DFT results

When Zr3N4 in Fd-3m is calculated with PBEsol, the ΔE relative to I-43d is 67.26 meV atom⁻¹.